{"formula": "NaLi3V4O12", "sg": "C2", "xc": "r2SCAN", "formation energy [eV atom⁻¹]": -2.53}
{"formula": "Ag23CuS8Br8", "sg": "Cm", "xc": "r2SCANh", "theoretical direct band gap [eV]": 1.70, "theoretical band gap with SOC [eV]": 1.48, "density [g cm⁻³]": 6.45, "energy relative to competing phases [meV/atom]": 15}
{"formula": "Y2TeO6", "sg": "P321", "case": "(01-11) surface", "xc": "r2SCAN", "surface energy γ [J/m2]": 1.37}
{"formula": "Nb2S3", "sg": "P-31m", "xc": "PBEsol", "incompressibility [GPa]": 64}
{"formula": "SiSe2", "sg": "P42/nmc", "xc": "the study of doping limits (r2SCAN+rVV10, against HSE06's band edges)", "p-type doping limit relative to the valence band maximum [eV]": -1.50, "n-type pinning energy below the CBM [eV]": -0.40, "larger of the n-type and p-type doping limits [eV]": -0.40}
{"formula": "LaSmO3", "sg": "P-3m1", "xc": "r2SCANh", "V/N [A^3/atom]": 15.5}
{"formula": "Ca5Cd3O8", "sg": "R-3m", "xc": "r2SCAN+rVV10", "energy relative to competing phases [meV/atom]": 4}
{"formula": "NiCu31Ge4", "sg": "Pm", "xc": "r2SCAN", "elastic shear modulus [GPa]": 49, "E [GPa]": 132}
{"formula": "Cu2In2Se3S", "sg": "C2", "case": "(11-1) surface", "xc": "r2SCAN", "surface energy γ [J/m2]": 0.43}
{"formula": "Mg3In2Si3O12", "sg": "Pnma", "xc": "r2SCAN", "net magnetic moment μ [μB per atom]": 0.00}
{"formula": "GaNb2O5", "sg": "P21/m", "xc": "r2SCAN", "density [g cm⁻³]": 4.38, "energy relative to competing phases [meV/atom]": 149, "cohesive energy of the solid [eV atom⁻¹]": 6.13}
{"formula": "Cs2TcO3F3", "sg": "P63mc", "xc": "DD-r2SCANH with spin-orbit coupling", "theoretical energy gap [eV]": 6.66}
{"formula": "strontium scandate (SrSc2O4)", "sg": "Cmcm", "measured": "SrSc2O4 (Pnma): density = 4.59 g/cm³", "xc": "HSE06", "theoretical direct band gap [eV]": 4.60, "density [g cm⁻³]": 4.57, "energy relative to competing phases [meV/atom]": 33}
{"formula": "TlRu11O44(IO3)", "sg": "P1", "xc": "optB86b-vdW", "net magnetic moment μ [μB per atom]": 0.00}
{"formula": "Ti16N17", "sg": "P-3m1", "xc": "r2SCAN+rVV10", "density [g cm⁻³]": 5.33, "energy relative to competing phases [meV/atom]": 82, "cohesive energy of the solid [eV atom⁻¹]": 6.76, "DOS at the Fermi level [per eV per atom]": 0.38}
{"formula": "Ba23AgW7TcO48", "sg": "R3", "xc": "r2SCANh", "theoretical energy gap [eV]": 2.21}
{"formula": "Y9N11", "sg": "P4/mmm", "xc": "r2SCAN", "density [g cm⁻³]": 5.15, "energy relative to competing phases [meV/atom]": 64, "cohesive energy of the solid [eV atom⁻¹]": 6.19}
{"formula": "NaTa7Nb2W4Se2", "sg": "P4/mmm", "xc": "r2SCAN", "V/N [A^3/atom]": 17.7}
{"formula": "MgMo3S4", "sg": "P1", "xc": "r2SCAN+rVV10", "incompressibility [GPa]": 86}
{"formula": "tungsten(VI) oxide (WO3)", "sg": "I-42d", "case": "(111) surface", "xc": "r2SCAN", "surface energy γ [J/m2]": 0.72}
{"formula": "Zn3(BO3)2", "sg": "P-1", "xc": "r2SCAN+rVV10", "conduction-band density of states effective mass [m₀]": 0.45, "m*_DOS,h [m₀]": 6.10, "smallest vertical gap to the next band up among states near the conduction band edge [eV]": 1.71, "lightest principal electron mass [m₀]": 0.44, "maximum directional electron effective mass [m₀]": 0.46, "splitting between the spin-up and spin-down conduction band minima [eV]": 0.00}
{"formula": "Ta4Ru5Rh", "sg": "C2/m", "case": "(510) surface", "xc": "RPBE", "RPBE-calculated oxygen adsorption energy ΔE_O* [eV]": -2.10, "RPBE-calculated nitrogen adsorption energy ΔE_N* [eV]": -1.70, "nitrogen adsorption energy minus oxygen adsorption energy calculated with the RPBE functional [eV]": 0.40}
{"formula": "Tc2P", "sg": "Pnma", "xc": "r2SCAN", "formation energy [eV atom⁻¹]": -0.48}
{"formula": "CrTi16V7O40", "sg": "P1", "xc": "r2SCAN+U", "incompressibility [GPa]": 190}
{"formula": "HoIr", "sg": "Pm-3m", "case": "neutral Ho vacancy, Ho-rich", "xc": "r2SCAN", "defect formation energy [eV]": 4.37}
{"formula": "Se8S", "sg": "C2", "case": "(11-1) surface", "xc": "r2SCAN+rVV10", "surface energy γ [J/m2]": 0.21}
{"formula": "Ti3AlSnB3", "sg": "P-6m2", "xc": "r2SCAN", "incompressibility [GPa]": 148}
{"formula": "Sc2WB3", "sg": "Cmcm", "case": "(100) surface", "xc": "r2SCAN", "E_vac − EF [eV]": 3.61}
{"formula": "ordered AuGa0.5Al1.5", "sg": "Pn-3m", "case": "(221) surface", "xc": "r2SCAN", "surface energy γ [J/m2]": 1.19}
{"formula": "Ti21Mo7N30", "sg": "P-31m", "xc": "r2SCAN", "remark": "the magnetic order is undecided", "net magnetic moment μ [μB per atom]": 0.02}
{"formula": "Na3W10Si16", "sg": "I4/mmm", "xc": "r2SCAN+rVV10", "density [g cm⁻³]": 8.84, "energy relative to competing phases [meV/atom]": 73, "cohesive energy of the solid [eV atom⁻¹]": 5.87, "DOS at the Fermi level [per eV per atom]": 0.23}
{"formula": "PdPtIn2", "sg": "P-3m1", "case": "(01-13) surface", "xc": "r2SCAN", "surface energy γ [J/m2]": 0.88}